First-principles data

Task: estimate the PET-MAD, anharmonic (SCPH), static frequency at 300 K, on a structure that the potential relaxed and DFT didn't result for BiCd4O(BO3)3 (space group Cm) (temperature: 300).
Answer: static-limit frequency of the softest q = 0 optical phonon at 300 K from SCPH with a machine-learned force field -34 cm-1